First-principles data

Compound  Symmetry  System  Theory  Result
(100) SrAu5Ga surface  #119  thickness t = 3.6 Å  r2SCAN  average nearest-neighbour interatomic distance 2.792 Å; vertical distance between the film's topmost and bottommost nuclei 2.774 Å; min. internuclear distance 2.625 Å
Zr6N5  C2/m  (110) surface, 13.9 Å film  r2SCAN  average nearest-neighbour interatomic distance 2.186 Å; vertical distance between the film's topmost and bottommost nuclei 12.92 Å; min. internuclear distance 2.082 Å
(100) BaSrCa2Sb2O surface  #107  thickness t = 9.6 Å  r2SCAN  average nearest-neighbour interatomic distance 2.742 Å; vertical distance between the film's topmost and bottommost nuclei 7.743 Å; min. internuclear distance 2.348 Å
(100) Ta6CrRu surface  #139  thickness t = 8.9 Å  r2SCAN  average nearest-neighbour interatomic distance 2.655 Å; vertical distance between the film's topmost and bottommost nuclei 6.650 Å; min. internuclear distance 2.571 Å
(110) LaSc5Zn4 surface  #123  thickness t = 9.4 Å  r2SCAN  average nearest-neighbour interatomic distance 2.867 Å; vertical distance between the film's topmost and bottommost nuclei 7.190 Å; min. internuclear distance 2.804 Å
TiPd2Sn  -  (110) film, about 9 Å thick, with Pt for the outermost Pd  PBEsol  average nearest-neighbour interatomic distance 2.664 Å; vertical height h between the lowest and highest atoms 7.231 Å; substituent–host NN distance in the slab 2.607 Å
CrMnSe4  #10  nanosheet, 1-layer slab  r²SCAN+rVV10  average nearest-neighbour interatomic distance 2.473 Å; vertical height h between the lowest and highest atoms 2.961 Å; a-axis length 3.465 Å; lattice constant b 5.984 Å
(100) NiTi surface  #62  thickness t = 10.2 Å  r2SCAN  average nearest-neighbour interatomic distance 2.467 Å; vertical distance between the film's topmost and bottommost nuclei 9.360 Å; min. internuclear distance 2.435 Å
(110) Hf2FeIn surface  #123  thickness t = 8.6 Å  r2SCAN  average nearest-neighbour interatomic distance 2.696 Å; vertical distance between the film's topmost and bottommost nuclei 6.758 Å; min. internuclear distance 2.492 Å
(100) LaRhPF surface  #129  thickness t = 9.7 Å  r2SCAN  average nearest-neighbour interatomic distance 2.396 Å; vertical distance between the film's topmost and bottommost nuclei 9.505 Å; min. internuclear distance 2.224 Å
TaIr  -  (101) film, about 11 Å thick ({210} on the underlying cubic axes), with Co for the outermost Ir  PBEsol  average nearest-neighbour interatomic distance 2.565 Å; vertical height h between the lowest and highest atoms 8.863 Å; substituent–host NN distance in the slab 2.435 Å
(010) Ni3AgSn2Sb surface  #8  thickness t = 6.2 Å  r2SCAN  average nearest-neighbour interatomic distance 2.519 Å; vertical distance between the film's topmost and bottommost nuclei 4.469 Å; min. internuclear distance 2.443 Å
(11-20) Sr3Ni3Ga4 surface  #160  thickness t = 5.1 Å  r2SCAN  average nearest-neighbour interatomic distance 2.561 Å; vertical distance between the film's topmost and bottommost nuclei 4.203 Å; min. internuclear distance 2.295 Å
RhTeBr  P21/m  sheet, 2 layers  HSE06+D3  average nearest-neighbour interatomic distance 2.549 Å; vertical height h between the lowest and highest atoms 12.37 Å; average interlayer spacing 7.434 Å
(11-20) Mg2Pd3Sb surface  #164  thickness t = 4.5 Å  r2SCAN  average nearest-neighbour interatomic distance 2.676 Å; vertical distance between the film's topmost and bottommost nuclei 2.506 Å; min. internuclear distance 2.651 Å
Sc3Sb2Te  -  (010) surface slab, around 12 Å thick, {110} surface in the parent cubic setting, substitutional As on the outermost Sb sites  PBEsol  average nearest-neighbour interatomic distance 2.777 Å; vertical height h between the lowest and highest atoms 10.18 Å; substituent–host NN distance in the slab 2.688 Å